DFT results

LAK on r2SCAN geometries predicts that an In atom (with a share of the trapped electrons; neighbours O at 2.12, 2.20 and 2.20 Å; nearest metal In at 2.88 Å; 5.23 Å from the defect) at interstitial H (charge -1; as a hydroxyl; nearest metals In at 2.5 Å, Ga at 2.5 Å, Ga at 2.6 Å, Zn at 2.6 Å and In at 3.1 Å) in a-InGaZnO$_{4}$ at a low density of 5.53 g/cm³ (remark: such values missed their lab check, which had only other elements; a learned potential made the glass; metals trap two of the electrons, and in HSE06 such forms are almost never as stable as charge +1; includes a lasting rearrangement of the glass) has a ¹¹⁵In quadrupolar coupling constant C_Q of 401 MHz and an EFG tensor asymmetry of 0.68.